First-principles data

With r2SCAN+rVV10, we obtain for melt-quenched amorphous 62.6Al2O3-37.4ZrO2 (mol%) (remark: a learned potential made the glass) a harmonic lattice specific heat CV at 100 K of 0.197 J/g·K, a harmonic lattice specific heat CV at 150 K of 0.341 J/g·K, a harmonic lattice specific heat CV at 200 K of 0.467 J/g·K, a harmonic lattice specific heat CV at 250 K of 0.568 J/g·K, a harmonic lattice specific heat CV at room temperature of 0.647 J/g·K and a harmonic lattice specific heat CV at 400 K of 0.754 J/g·K.
Calculations on amorphous Sb38Se62 with r2SCAN+rVV10 (remark: a learned potential made the glass) yield a harmonic lattice specific heat CV at 500 K of 0.259 J/g·K and a harmonic lattice specific heat CV at 600 K of 0.260 J/g·K.
Calculations on amorphous Al40Hf36Ta24 oxide with r2SCAN+rVV10 (remark: a learned potential made the glass) yield a Cahill-Watson-Pohl minimum thermal conductivity at room temperature of 1.0 W/m·K, a Cahill–Pohl κ_min(T → ∞) of 1.2 W/m·K, a vL of 5.28 km s⁻¹ and a transverse sound velocity of 2.81 km s⁻¹.
Calculations on a-Co62B28Si10 with DFT-r2SCAN (remark: a learned potential made the glass) yield a ρ of 7.63 g cm⁻³.
Calculations on melt-quenched amorphous 45.3HfO2-16.4Sc2O3-28.9ZrO2-9.4Al2O3 (mol%) with r2SCAN+rVV10 (remark: a learned potential made the glass) yield an electronic contribution to the dielectric constant of 4.32 and an ε_static of 20.2.
Calculations on amorphous Ta60La29Si6Hf5 oxide with r2SCAN with HSE06's shift (remark: a learned potential made the glass) yield a computed Tauc optical gap of 4.852 eV and a n(633 nm) of 2.062.
With r2SCAN+rVV10, we obtain for melt-quenched amorphous 44.9Nb2O5-29TiO2-10.1SiO2-15.9TeO2 (mol%) (remark: a learned potential made the glass; this method failed its lab check; its conductivities tend to be low) an Allen-Feldman thermal conductivity at 600 K of 0.927 W/m·K.
With DFT-r2SCAN, we obtain for a-W56Co39Si5 (remark: a learned potential made the glass; some cells are partly ordered) a ρ of 15.3 g cm⁻³.